- Si28B6P4O75 model of BPSG with three B and two P for every 14 Si, reaction P-O + CH3OH → P-OCH3 + H-O of one molecule with one P-O bond, at one 1.57 Å bond picked as typical, with the attacked P bonded to 4 O, and the leaving O to 1 P and 1 Si at an angle of 163° to the bond: r²SCAN on r²SCAN+rVV10 geometries (remark: not checked against measurements; the glass is a bond-switching model) energy of the pre-reaction complex relative to the gas-phase molecule and the bare glass -0.29 eV
- the reaction AlHI* → AlH* + I* on Al-terminated D023-ZrAl3(110): harmonic transition-state theory on RPBE//rev-vdW-DF2 log10(kf/s⁻¹) at 200 °C 11.6, log10(kf/s⁻¹) at 300 °C 11.8, log10(kf/s⁻¹) at 400 °C 12.0, log10 kb (s⁻¹ per site, unit coverages) at 300 °C 10.4
- F diffusion in bulk hcp Ru: r2SCAN meta-GGA (remark: this method missed its lab check) Arrhenius activation energy for diffusion, including any point-defect formation term 1.94 eV
- m-hafnium oxide, (Ba_Hf + V_O) complex, charge +1, spin 1/2, on the O site with 3 Hf at a mean 2.08 Å, about C1 symmetry, nucleus: O with 3 Hf at 2.05 to 2.18 Å and 1 O at 2.31 Å, 2.31 Å from the atom with the most spin: PBEsol on HSE06 geometries (remark: this charge is never the stable one) isotropic ¹⁷O hyperfine constant A_iso -23.7 MHz, A_dip(¹⁷O) (A∥ = A_iso + 2A_dip) -38.6 MHz, eQV_zz/h at the ¹⁷O nucleus -3.37 MHz, spin-up minus spin-down electron count in the atom's Voronoi cell 0.247 electrons
- Mo(N(CH3)2)3(SiH3) + SiH3N(CH3)2 product channel of the gas-phase Mo(N(CH3)2)4 + Si2H6 reaction: PW6B95-D3(BJ)//ωB97X-D3(BJ) (ωB97X-V for some structures) (remark: not checked against measurements) enthalpic barrier at 298 K from infinitely separated reactants along the triplet reaction path 89.9 kJ mol⁻¹
- TiO2 in non-crystalline form, reaction Ti-O + CH3OH → Ti-OCH3 + H-O of one molecule with one Ti-O bond, at one 1.95 Å bond picked as typical, with the attacked Ti bonded to 6 O, and the leaving O to 3 Ti at angles of 107° and 135° to the bond: PBE0-D3(BJ) on r²SCAN+rVV10 geometries (remark: the same calculation in r2SCAN+rVV10 missed its lab check on reaction energies; a learned potential made the glass; other bonds change too; the search is unsure in glasses with a metal; the attacked bond doesn't fully break) ΔE_rxn (vs. free molecule + empty glass, negative = favourable) 2.56 eV
- fourth transition state in the aqueous cleavage of the Si-N bond of Si(NH2)2F-NHSiH3 (a cluster model of silicon nitride) by HF2⁻, 6 further explicit waters, etchant at 1 mol/L, associative path; at this point: 2 H transfers: B3LYP-D4/C-PCM distance between the central Si and the leaving N 1.945 angstrom, imaginary frequency magnitude 974 cm⁻¹
- monoclinic ZrO2 (P21/c), Cl on O's site next to Ta on Zr's site, charge -1, spin 1/2, on the O site with 3 Zr at a mean 2.09 Å, about C1 symmetry, nucleus: Zr with 6 O at 2.03 to 2.26 Å and 1 Cl at 2.60 Å, 3.64 Å from the atom with the most spin: r²SCAN on HSE06 geometries (remark: hardly checked against measurements for such a metal; this charge is never the stable one; the isotropic part is numerically unsure by about 3 MHz; the isotropic part lacks core polarization; in a test radical the isotropic part was over 25% off the all-electron value) isotropic hyperfine parameter a for zirconium-91 -12.6 MHz
- amorphous Ga-Zn mixed oxide with a molar Ga-to-Zn ratio of 2:1, Ga atom (neighbours O at 1.83, 1.84, 1.85 and 1.88 Å; nearest metal Zn at 3.09 Å; 2.07 Å from the defect) at an O vacancy (charge +2; the missing O was bonded to 3 Ga; nearest metals Ga at 2.1 Å, Ga at 2.1 Å, Ga at 2.6 Å, Ga at 2.8 Å and Zn at 2.9 Å): HSE06 ΔSCF on r²SCAN geometries (remark: not checked against measurements; a learned potential made the glass; without the cell's charged background, about 0.2 eV higher per unit of positive charge) Ga 2p core-level shift (CLS) from the mean Ga binding energy in the pristine film 0.60 eV
- stibnite Sb2S3 (Pnma), Cr on Sb's site, on the 4c site with 5 S neighbours at a mean 2.70 Å: DD-RSH-CAM (remark: less sure for a partly filled d or f shell; this method missed its lab check) transition level ε(0/-) measured from the VBM 0.80 eV, transition level ε(0/-) measured down from the CBM 1.02 eV
- initially bare TiN(100), after 5.6 exchanges per nm² of N for O, one impact of a neutral 25 eV Ar atom, incident along the normal, on a line that passes 1.02 Å from O at the top and 1.35 Å from Ti 0.2 Å below the top, slab at 0 K, depths below the host's highest atom, negative above it: r²SCAN molecular dynamics (remark: one trajectory, not a mean) instantaneous slab kinetic energy (t = 241.5 fs) 7.11 eV
- free-standing single layer of 1T-HfS2 with one adsorbed cobalt atom: dielectric-dependent range-separated hybrid r²SCAN (remark: depends on the cell's size; such values missed their lab check) transition level ε(0/-) measured from the VBM 2.64 eV, transition level ε(0/-) measured down from the CBM 0.42 eV, Fermi-level position of the 0/-1 charge-state transition, with the vacuum level as zero -4.86 eV
- clean (111) surface of iridium, band of the scissor of CH2 bonded to C and Ir (one mode per cell) at the reacting site before the step ZnEt* → Zn* + Et* (earlier: ZnEt2 dissociates at its bond to Et), 1.0 nm² cell: r²SCAN+rVV10 (remark: noisy force constants) contribution of the assigned motion to the band 71 %
- low quartz SiO2(10-10) with 7.6 vicinal silanols per square nanometre, etch step (*O)SiF3 + HF(g) → *OH + SiF4(g) (HF breaking the last Si-O back bond; once the site has reacted with 2 HF), 1.31 nm² cell: transition-state theory on rev-vdW-DF2//r²SCAN+rVV10 (remark: r2SCAN+rVV10 missed its lab check on barriers) base-10 logarithm of the reaction rate in s⁻¹ per unoccupied site, starting from the gaseous reactant at 1 Torr and 25 °C -8.8, base-10 logarithm of the reaction rate in s⁻¹ per unoccupied site, starting from the gaseous reactant at 1 Torr and 250 °C -4.2, base-10 logarithm of the reaction rate in s⁻¹ per unoccupied site, starting from the gaseous reactant at 1 Torr and 600 °C -1.7, log10 of the forward rate constant (s⁻¹) at 25 °C, starting from the adsorbed reactant -7.3, log10 of the forward rate constant (s⁻¹) at 250 °C, starting from the adsorbed reactant 1.1, log10 of the forward rate constant (s⁻¹) at 600 °C, starting from the adsorbed reactant 5.6
- reaction MoO2(acac)2* + H* → MoO2(acac)* + Hacac* on Mo(111), Hacac: acetylacetone (enol), acac: acetylacetonate: rev-vdW-DF2 (remark: this method missed its lab check; probably too high; only an estimate, as no saddle converged) activation barrier with respect to the separately adsorbed reactants 1.03 eV
- ruthenocene on clean Rh(111), coverage 1.01 per nm², intact: rev-vdW-DF2 (remark: the same calculation in r2SCAN+rVV10 missed its lab check; partly dissociated, with a bond stretched by over 18%; at best metastable, as a reacted form is lower in r2SCAN+rVV10) E_ads (negative for stable adsorption) -2.00 eV
- cubic RhSi (rhodium silicide) (P213), B20 structure, in shear on (001) along [110], other stresses relaxed: RPBE shear stress based on instantaneous area at a shear strain γ of 19.2% 13.2 GPa, shear stress based on instantaneous area at a shear strain γ of 21% 13.0 GPa, shear stress based on instantaneous area at a shear strain γ of 24.5% 11.6 GPa
- amorphous 2:3:1 indium-gallium-zinc oxide, O atom (bonded to 1 In and 2 Ga; 3.84 Å from the defect) at an O vacancy (charge +2; the missing O was bonded to 1 In and 2 Ga; nearest metals Ga at 2.2 Å, In at 2.2 Å, Ga at 2.8 Å, Zn at 3.0 Å and In at 3.1 Å): r2SCAN meta-GGA (remark: not checked against measurements; a learned potential made the glass; without the cell's charged background, about 0.2 eV higher per unit of positive charge; with the core hole its sign may differ) initial-state O 1s core-level shift (CLS) from the mean O binding energy in the defect-free film -0.26 eV, initial-state ΔBE(O 1s) vs. the same atom without the defect -0.11 eV
- cubic diamond (carbon), (O_C + Sn_C) complex, charge -1, spin 1/2, about C1 symmetry, nucleus: C with 1 O at 1.30 Å and 3 C at 1.50 to 1.55 Å, 3.06 Å from the atom with the most spin: HSE06 hybrid DFT isotropic ¹³C hyperfine coupling constant 28.8 MHz, anisotropic ¹³C HFC A_aniso (A∥ = A_iso + 2A_aniso) 5.30 MHz, spin-up minus spin-down electron count in the atom's Voronoi cell 0.035 electrons, atomic s spin population ρs (PAW sphere) 0.004 electrons, integrated p spin density inside the atomic PAW sphere 0.024 electrons
- a shorted capacitor of polar (Pca21) Hf0.5Zr0.5O2 (001) between Ti-ended TiN(111) electrodes, 8 cation planes thick, ordered alloy, rock-salt TiN strained to fit the film, abrupt single-domain model, polarization counted from cubic fluorite, with 1/6 O removed for each outermost cation at its top interface: RPBE on r²SCAN+rVV10 geometries (remark: not checked against measurements; a band edge is near the Fermi level in r2SCAN+rVV10, so carriers may spill into the film; electrons in the film probably pin an interface's barrier) ΦBn(P↑) − ΦBn(P↓), averaged over both interfaces -0.06 eV
- N dangling bond backed by three Ga, with the N replaced by S, near the SiO2/polar GaN interfaces, 1.1 Å into the GaN from interface 2, the N face, (000-1), of GaN against SiO2: TASK (remark: one site in one model; one charge is only metastable; the carrier is trapped on other atoms nearby; the same calculation in HSE06 missed its lab check) +2/+1 CTL relative to the GaN VBM -1.19 eV, +1/0 CTL relative to the GaN VBM -0.16 eV
- diamond cubic silicon (Fd-3m), (Ge_Si + Si_i) complex, net spin 1 μB at charge +1 and 0 μB at charge 0, in a metastable form at charge 0: HISS (remark: one charge is never the lowest (negative U); it has rearranged away from the named sites; such values missed their lab check) vertical luminescence energy for conduction-band electron capture, initial defect charge +1 0.24 eV, vertical photoionization energy for electron emission from charge state 0 0.88 eV, vertical optical emission energy, defect to valence band, charge 0 before capture 0.54 eV, vertical optical ionization energy, hole to the valence band, initial charge state +1 1.18 eV
- rhombohedral ZnInGaO4 (indium gallium zinc oxide) (R3m), point defect Re_In, ordered model, charge +1, 3 unpaired electrons, no free-carrier scattering, 1e20 defects/cm³: r²SCAN + T-matrix and Boltzmann transport (remark: this method missed its lab check on dopants that give free carriers; leaves out scattering by the defect's spin or reorientation; the real, disordered material conducts heat much less well) mean phonon-defect scattering rate at 0.5 THz (mass perturbation only) 0.0064 ns⁻¹, mean phonon-defect scattering rate at 1 THz (mass perturbation only) 0.11 ns⁻¹, mean phonon-defect scattering rate at 1.5 THz (mass perturbation only) 0.75 ns⁻¹, mean phonon-defect scattering rate at 2 THz (mass perturbation only) 6.2 ns⁻¹, mean phonon-defect scattering rate at 3 THz (mass perturbation only) 15 ns⁻¹, mean phonon-defect scattering rate at 4 THz (mass perturbation only) 29 ns⁻¹
- cubic Ni3Al (trinickel aluminide) (Pm-3m), S bound to the Al vacancy, S next to 12 Ni, including the vacancy's formation, S taken from H2S with release of H2, removed Al referred to the pure element: PBEsol on rescaled r²SCAN geometries (remark: not checked against measurements; run without spin, though r2SCAN would give the crystal moments) solution energy E_sol excluding zero-point energy 1.94 eV, heat of solution with the ZPE correction calculated in r2SCAN 1.84 eV